GaYN2 in Cm, #8
functional: DFT-PBE
atomic volume: 14.3 Å^3/atom

Hf2Zr3TiN6 in P3m1, #156, biaxially strained by -3.6% in the (0001) plane
functional: DFT-PBEsol
DOS near EF (about ±0.4 eV): 0.318 states/eV per atom
strain energy per atom: 47.20 meV/atom
mean in-plane normal stress in the tension-positive convention: -19.72 GPa

WVS3Se in P3m1, #156
functional: DFT-PBE
remark: doubtful: it includes the strain energy of another functional's geometry
E_form: -0.83 eV per atom

Sn3GeSi2N8 in Pm, #6, -3.6% equibiaxial strain in (001), other strain components zero
functional: PBE+D3
remark: doubtful
harmonic mean of the directional hole effective masses: 1.531 m₀

BaHg3 in Pm-3m, #221
functional: DFT-PBEsol
remark: doubtful
avg. Fermi velocity vF: 4.290 10⁵ m/s

CuAlCr2Se6 in R3, #146
functional: DFT-PBEsol
E_form: -0.45 eV per atom

NbTaV2Si4 in Pmmm, #47, P = 16 GPa
functional: WC
DOS near EF (about ±0.2 eV): 0.572 states/eV per atom

PbPd2O3 in Cmmm, at 4 GPa
functional: PET-MAD-S 1.6 (machine-learned potential)
atomic volume: 14.0 Å^3/atom